According to MACE-MPA-0 (machine-learned potential), the tetragonal WRuN(100) surface (No. 129) (7.1 Å thin film) has an E_surf of 2.39 J m-2.
At the GGA-PBEsol level, a 2D sheet of PdPt2SeS5 (remark: doubtful: the cell and its end members may not have kept one structure) shows a ΔE_mix vs. isostructural 2D Pt3SeS5 and 2D Pd3SeS5 of 0.321 meV per atom.
According to PET-OMat-S (machine-learned potential), the tetragonal TiRuNiAl(110) surface (No. 99) (4.3 Å thin film) has an E_surf of 1.87 J m-2.
At the GGA-PBE level, Ga at the Ge position (Ga_Ge) in trigonal ordered Ge0.5SiSn0.5C (No. 156) (with 11.1% gallium) shows a cell length a of 3.519 Å, a unit cell dimension c of 8.840 Å, an average of the 3 shortest interatomic distances from the doping site of 2.304 Å and a per-atom volume change ΔV/V0 of -0.018 %.
According to WC, tetragonal Cu6HfFeSb4 (No. 107) (remark: doubtful: it includes the strain energy of another functional's geometry) has an alloy formation enthalpy from the P4mm parent compounds Cu3FeSb2 and Cu3HfSb2 of 24.61 meV per atom.
At the DFT-LDA level, Ga3Nb3N8 (P-6) shows a volume per atom of 14.1 Å^3/atom.
According to HSE06 hybrid DFT, the (010) surface of Pb5S4Te (C2/m) (8.6 Å film) has a calculated E_gap of 1.89 eV.
According to GGA-PBE, rhombohedral LuScPt2Bi2 (No. 160) has a calculated E_gap of 0.00 eV.
At the optB86b-vdW level, a 2D sheet of Al3In2GaSe6 (remark: doubtful) shows a valence band maximum below the vacuum level of 5.87 eV.
At the HSE06@PBE level, trigonal YAgSe2 (No. 156) shows a calculated min. direct gap of 2.634 eV.
According to optB88-vdW, the hexagonal InVC2(10-10) surface (No. 186) (14.8 Å thin film) (remark: doubtful: it includes the strain energy of another functional's geometry) has an E_surf of 1.71 J m-2.
According to GGA-PBE, orthorhombic CaCl2 (No. 58) has a calculated min. direct gap of 5.344 eV. Experiment gives it a band gap of 10.5 eV (single crystal, XPS and quantum yield).